revTPSS gives the (11-20) surface of AgBr3 [R-3m] (12.5 Å film) a calculated smallest direct gap of 0.551 eV.
PBEsol predicts that Sc<sub>4</sub>Te<sub>3</sub>Se [Pm-3m, No. 221] has a calculated band gap of 0.00 eV.